At the PBEsol+SOC level, CsAcSeTe (R3m) shows a calculated direct gap E$_g$,dir of 1.964 eV.
At the HSE level, TiGeSi2O8 (Immm) (+0.8% biaxial strain in the (001) plane) shows a calculated direct gap E$_g$,dir of 3.497 eV.
At the DFT-LDA level, the potassium tungsten oxide K$_2$WO$_4$ (Fd$\bar{3}$m) shows a calculated direct gap E$_g$,dir of 5.138 eV.
At the SG4 level, the lithium zinc scandium selenide LiZn$_2$ScSe$_4$ (I$\bar{4}$2m) shows a calculated direct gap E$_g$,dir of 2.150 eV.
At the HSE level, Cs3TeO4Cl (P-43m) shows a calculated direct gap E$_g$,dir of 4.935 eV.
At the HSE level, MgZnGeSe$_4$ (I$\bar{4}$) (in the ZnCdGeSe$_4$ lattice) shows a calculated direct gap E$_g$,dir of 2.845 eV.
According to GGA-PBEsol, Si (C2/m) has a calculated direct gap E$_g$,dir of 0.411 eV. Experiment gives Si (Fd-3m) a smallest direct gap of 3.5 eV (approximate value).
According to optB88-vdW, the calcium tin oxide Ca$_2$SnO$_4$ (Pbam) (under biaxial strain of +3% in the (001) plane) has a calculated direct gap E$_g$,dir of 2.845 eV. When unstrained Ca2SnO4 (Pbam) is measured, the band gap is 5.05 eV.
According to HSE, Sn$_4$GeSe$_5$ (I4) has a calculated direct gap E$_g$,dir of 0.617 eV.
At the HSE level, BaMg$_2$As$_2$O$_8$ (R$\bar{3}$) shows a calculated direct gap E$_g$,dir of 5.748 eV.
According to r2SCANh+SOC, HgZn$_3$S$_3$Te (R3m) (uniaxial strain ∥ [1$\bar{1}$00]: +0.8%) (remark: doubtful: the k-points may have missed a band edge, or a crossing of bands) has a calculated direct gap E$_g$,dir of 0.252 eV.
According to r²SCAN, Cu$_2$HgTiSSe$_3$ (Cm) (applied [001]–[010] shear of +4.5%) has a calculated direct gap E$_g$,dir of 0.451 eV.
According to HSE, the beryllium zinc cadmium selenide BeZnCd$_4$Se$_6$ (Cm) (in the BeZnCd$_4$S$_6$ lattice) has a calculated direct gap E$_g$,dir of 2.468 eV.
According to HSE, the magnesium yttrium fluoride MgY$_2$F$_8$ (C2/m) has a calculated direct gap E$_g$,dir of 9.577 eV.
According to vdW-DF3-opt1, SrCa$_2$SSe$_2$ (Immm) (under biaxial strain of -3.6% in the (001) plane) has a calculated direct gap E$_g$,dir of 2.320 eV.
According to TM, Cs$_3$PS$_3$ (R3m) (uniaxial strain ∥ [1$\bar{1}$00]: +0.75%) has a calculated direct gap E$_g$,dir of 2.500 eV.
At the HISS level, β-As2Te3 (R-3m) shows a calculated direct gap E$_g$,dir of 0.612 eV. As measured, As2Te3 (C2/m) has a band gap of 1.0 eV (298 K).
According to GGA-PBEsol, CuAlGe$_2$O$_6$ (R3) (P = 8 GPa) has a calculated direct gap E$_g$,dir of 0.309 eV.
According to HLE16, Te2Se (P63mc) (+3% uniaxial strain along [1-100]) has a calculated direct gap E$_g$,dir of 0.762 eV.
At the DD-RSH-CAM level, TiP$_2$O$_6$F$_2$ (P$\bar{3}$m1) (+1.5% equibiaxial strain in (0001), other strain components zero) shows a calculated direct gap E$_g$,dir of 6.546 eV.
At the HSE level, K$_2$NaLiZn$_2$Se$_4$ (C222) shows a calculated direct gap E$_g$,dir of 2.533 eV.
According to HSE06+D3(BJ), the lithium mercury chloride LiHgCl$_3$ (C2/m) has a calculated direct gap E$_g$,dir of 3.717 eV and a hole effective mass m$_h$* harmonically averaged over directions of 1.452 m₀.
At the DD-RSH-CAM level, CaSiN$_2$ (I$\bar{4}$2d) shows a calculated direct gap E$_g$,dir of 6.402 eV. As measured, CaSiN2 (orthorhombic, Pbca) has an optical gap of 4.16 eV (powder, diffuse reflection spectrum).
At the HSE level, the lithium zirconium rhodium germanide LiZrRhGe (F$\bar{4}$3m) shows a calculated direct gap E$_g$,dir of 2.620 eV.
At the HSE level, MgZn$_4$Se$_2$Te$_3$ (R3m) shows a calculated direct gap E$_g$,dir of 1.639 eV.
At the evGW0@PBEsol level, the strontium silver sulfide SrAg$_2$S$_2$ (P$\bar{3}$m1) shows a calculated direct gap E$_g$,dir of 1.692 eV.
At the HSE level, B1 BaO (under biaxial strain of +1.2% in the (001) plane) shows a calculated direct gap E$_g$,dir of 3.196 eV. Experimentally, unstrained BaO (NaCl type, Fm-3m) has a smallest direct gap of 3.98 eV (single crystal, 2 K, direct gap at X point).
At the HISS+SOC level, the sodium cadmium iridium hydride NaCdIrH$_6$ (F$\bar{4}$3m) (P = 5 GPa) shows a calculated direct gap E$_g$,dir of 5.577 eV.
At the DFT-LDA level, Sb$_4$Te$_4$I$_3$Cl (Cm) shows a calculated direct gap E$_g$,dir of 0.545 eV.
At the HSE level, Ge$_2$N$_2$O (Cmc2$_1$) shows a calculated direct gap E$_g$,dir of 4.561 eV.
At the HSE level, the magnesium scandium aluminum oxide MgScAlO$_4$ (Imma) shows a calculated direct gap E$_g$,dir of 6.023 eV.
At the HSE level, InBNP (P3m1) (P = 2.5 GPa) shows a calculated direct gap E$_g$,dir of 0.768 eV.